LuHCl2 (P63/mmc) was studied in r2SCAN+rVV10, where its H quadrupolar coupling constant C_Q (absolute value) equals 0.044 MHz, its highest zero-field quadrupole resonance frequency of the H nuclei equals 0.033 MHz, its Cl-site V_zz equals 1.06 ×10²¹ V/m², its quadrupole asymmetry parameter for chlorine equals 0.00, its Cl quadrupolar coupling constant C_Q (absolute value) equals 2.10 MHz and its highest zero-field quadrupole resonance frequency of the Cl nuclei equals 1.05 MHz.
Zr3Co2Zn3 (P-62m) was studied in r²SCAN, where its Co quadrupolar coupling constant C_Q (absolute value) equals 74.4 MHz, its highest zero-field quadrupole resonance frequency of the Co nuclei equals 15.9 MHz, its Zn-site V_zz equals -4.32 ×10²¹ V/m², its quadrupole asymmetry parameter for zinc equals 0.81, its Zn quadrupolar coupling constant C_Q (absolute value) equals 12.7 MHz and its highest zero-field quadrupole resonance frequency of the Zn nuclei equals 3.47 MHz.
Within r²SCAN, BaPd4BiAs2 (P4/mmm) is found to have a Bi quadrupolar coupling constant C_Q (absolute value) of 84.0 MHz, a highest zero-field quadrupole resonance frequency of the Bi nuclei of 14.0 MHz, an As-site V_zz of -2.85 ×10²¹ V/m², a quadrupole asymmetry parameter for arsenic of 0.00, an As quadrupolar coupling constant C_Q (absolute value) of 21.4 MHz and a highest zero-field quadrupole resonance frequency of the As nuclei of 10.7 MHz.
La6CoPd2 (P21/c) was studied in r²SCAN, where its Pd quadrupolar coupling constant C_Q (absolute value) equals 119 MHz and its highest zero-field quadrupole resonance frequency of the Pd nuclei equals 32.4 MHz.
Zr2TiNiPd3As4 (Pm) was studied in r²SCAN, where its Ni quadrupolar coupling constant C_Q (absolute value) equals 6.90 MHz and its highest zero-field quadrupole resonance frequency of the Ni nuclei equals 3.59 MHz.
MgH2Cl2 (C2/m) was studied in r2SCAN+rVV10, where its H quadrupolar coupling constant C_Q (absolute value) equals 0.225 MHz, its highest zero-field quadrupole resonance frequency of the H nuclei equals 0.169 MHz, its Cl-site V_zz equals -2.14 ×10²¹ V/m², its quadrupole asymmetry parameter for chlorine equals 0.01, its Cl quadrupolar coupling constant C_Q (absolute value) equals 4.23 MHz and its highest zero-field quadrupole resonance frequency of the Cl nuclei equals 2.11 MHz.
ZnInCl5 (C2/c) was studied in r2SCAN+rVV10, where its In quadrupolar coupling constant C_Q (absolute value) equals 80.7 MHz and its highest zero-field quadrupole resonance frequency of the In nuclei equals 13.3 MHz.
K2EuP4O12 (I-4) was studied in r²SCAN, where its Eu quadrupolar coupling constant C_Q (absolute value) equals 13.1 MHz, its highest zero-field quadrupole resonance frequency of the Eu nuclei equals 3.93 MHz, its P-site V_zz equals -8.13 ×10²¹ V/m² and its quadrupole asymmetry parameter for phosphorus equals 0.60.
RbBaBiBr6 (P-31c) was studied in r2SCAN+rVV10, where its Ba quadrupolar coupling constant C_Q (absolute value) equals 28.4 MHz, its highest zero-field quadrupole resonance frequency of the Ba nuclei equals 14.2 MHz, its Bi-site V_zz equals 0.38 ×10²¹ V/m², its quadrupole asymmetry parameter for bismuth equals 0.00, its Bi quadrupolar coupling constant C_Q (absolute value) equals 3.87 MHz and its highest zero-field quadrupole resonance frequency of the Bi nuclei equals 0.646 MHz.
Within r2SCAN+rVV10, Cs2La2PaS6 (C2/m) is found to have a La quadrupolar coupling constant C_Q (absolute value) of 40.7 MHz and a highest zero-field quadrupole resonance frequency of the La nuclei of 8.73 MHz.
Within r2SCAN+rVV10, K4AsBr (I41/amd) is found to have an As quadrupolar coupling constant C_Q (absolute value) of 14.8 MHz, a highest zero-field quadrupole resonance frequency of the As nuclei of 7.39 MHz, a Br-site V_zz of 0.50 ×10²¹ V/m², a quadrupole asymmetry parameter for bromine of 0.00, a Br quadrupolar coupling constant C_Q (absolute value) of 3.73 MHz and a highest zero-field quadrupole resonance frequency of the Br nuclei of 1.86 MHz.
CaBi2SnO8 (Cmmm) was studied in r²SCAN, where its Bi quadrupolar coupling constant C_Q (absolute value) equals 288 MHz, its highest zero-field quadrupole resonance frequency of the Bi nuclei equals 46.5 MHz, its Sn-site V_zz equals 11.9 ×10²¹ V/m² and its quadrupole asymmetry parameter for tin equals 0.20.
Li2Mg2RuPdSn2 (P-4m2) was studied in r²SCAN, where its Ru quadrupolar coupling constant C_Q (absolute value) equals 7.32 MHz, its highest zero-field quadrupole resonance frequency of the Ru nuclei equals 2.20 MHz, its Pd-site V_zz equals 0.82 ×10²¹ V/m², its quadrupole asymmetry parameter for palladium equals 0.00, its Pd quadrupolar coupling constant C_Q (absolute value) equals 13.1 MHz and its highest zero-field quadrupole resonance frequency of the Pd nuclei equals 3.92 MHz.
LuNi4As2 (P42/mnm) was studied in r²SCAN, where its Ni quadrupolar coupling constant C_Q (absolute value) equals 5.42 MHz, its highest zero-field quadrupole resonance frequency of the Ni nuclei equals 2.72 MHz, its As-site V_zz equals 5.65 ×10²¹ V/m², its quadrupole asymmetry parameter for arsenic equals 0.56, its As quadrupolar coupling constant C_Q (absolute value) equals 42.5 MHz and its highest zero-field quadrupole resonance frequency of the As nuclei equals 22.4 MHz.
Within r2SCAN+rVV10, TlSrSbI6 (P312) is found to have an I quadrupolar coupling constant C_Q (absolute value) of 649 MHz and a highest zero-field quadrupole resonance frequency of the I nuclei of 188 MHz.
Within r²SCAN, ZrCoZn2 (Cmcm) is found to have a Co quadrupolar coupling constant C_Q (absolute value) of 37.9 MHz, a highest zero-field quadrupole resonance frequency of the Co nuclei of 8.07 MHz, a Zn-site V_zz of 3.38 ×10²¹ V/m², a quadrupole asymmetry parameter for zinc of 0.97, a Zn quadrupolar coupling constant C_Q (absolute value) of 9.97 MHz and a highest zero-field quadrupole resonance frequency of the Zn nuclei of 2.65 MHz.